{"formula": "Ti6Ta2Mo", "sg": "P-3", "case": "(11-20) surface, 11.8 Å film", "xc": "r²SCAN", "vacuum work function [eV]": 3.50}
{"formula": "Mg2ZnSb2", "sg": "P3m1", "case": "neutral Zn vacancy, 45-atom cell, from the pure elements", "xc": "MS-PBEl", "remark": "doubtful: it includes the strain energy of another functional's geometry", "energy of formation [eV]": 0.61}
{"formula": "NbRu2Fe", "sg": "P4/mmm", "case": "(110) surface, 4.4 Å film", "xc": "LDA (VWN)", "net spin moment [Bohr magnetons per atom]": 0.80}
{"formula": "MnCo2Ge", "sg": "P4/mmm, No. 123", "case": "neutral Mn vacancy, 32-atom cell", "xc": "r²SCAN", "average outward displacement of the defect's nearest neighbors [Å]": -0.028, "largest atomic shift in the host crystal [Å]": 0.049}
{"formula": "RbO3", "sg": "P2_1/c, No. 14", "case": "(001)-oriented surface, 7.4 Å film", "xc": "HSE", "E_vac − E_VBM [eV]": 4.81}
{"formula": "HfTi3N", "sg": "Amm2, No. 38", "xc": "r²SCAN+rVV10+SOC", "formation energy [eV per atom]": -0.84}
{"formula": "Ba4TeSI2", "sg": "Cmmm", "xc": "r²SCAN", "theoretical energy band gap [eV]": 0.00}
{"formula": "RbCaVCl6", "sg": "P312, No. 149", "case": "neutral Ca interstitial, 27-atom cell", "xc": "AM05", "theoretical E_gap (HOMO-LUMO) [eV]": 0.000}
{"formula": "LaSbO4", "sg": "I4_1/a, No. 88", "xc": "r²SCAN0", "theoretical energy band gap [eV]": 5.72}
{"formula": "CaLa2ThN4", "sg": "I4/mmm, No. 139", "case": "(100)-oriented surface, 7.7 Å film", "xc": "HSE", "theoretical energy band gap [eV]": 2.03}
{"formula": "Mg3PtPd2", "sg": "P4/mmm", "case": "(101) surface, 11.5 Å film", "xc": "r²SCAN+SOC", "surface energy per unit area [J m⁻²]": 1.57}
{"formula": "HfRu2Si2", "sg": "I4/mmm, No. 139", "case": "Ga substituting for Si, 1 in 10", "xc": "rMS-RPBEl", "remark": "doubtful: it includes the strain energy of another functional's geometry", "substitutional energy [eV]": 1.26}
{"formula": "Rb2KTa3O9", "sg": "P3m1", "xc": "MACE-MPA-0 (machine-learned potential)", "mean atomic volume [A^3/atom]": 13.5}
{"formula": "MgAgSn", "sg": "F-43m", "case": "(110) surface, 9.1 Å film", "xc": "DFT-LDA", "remark": "doubtful: it includes the strain energy of another functional's geometry", "surface energy per unit area [J m⁻²]": 0.95}
{"formula": "CrPO4F", "sg": "C2/c", "case": "N substituting for O (site 1 of 2), 1 in 16", "xc": "CAM-B3LYP", "remark": "doubtful", "theoretical widest band gap in the vicinity of the Fermi level [eV]": 4.838}
{"formula": "CdZn5O6", "sg": "C222, No. 21", "case": "neutral O vacancy (next to 1 Cd and 3 Zn), 24-atom cell, from the pure elements", "xc": "r²SCAN", "energy of formation [eV]": 3.52}